When the band of the Si-O stretch of OH bonded to Si (mixed with the motion of the slab's own bonds; 4 modes per cell) at the reacting site after the step O-H* + SiMe3(NEt2) → O-SiMe2(NEt2)* + CH4 on amorphous SiO2 with a surface OH density of 4.1 nm⁻² (slab model with a cell area of 1.5 nm²) is calculated with DFT-PBEsol (remark: not checked against measurements; one small patch, and a learned potential made the glass; the product may have lower forms), the IIR per cell (E ⊥ surface) is 150 km/mol.